Calculated properties

Formula  Space group  Case  Method  Remark  Result
FeRuSc<sub>2</sub>  P4/mmm  -  PET-OMat-S (machine-learned potential)  -  cell volume per atom 16.2 Å³/atom
F<sub>6</sub>InNi  R-3  +3% uniaxial strain along [0001], other dimensions held  PBEsol  doubtful  strain-induced change in total energy 3.170 meV per atom; uniaxial stress (tension positive) 2.755 GPa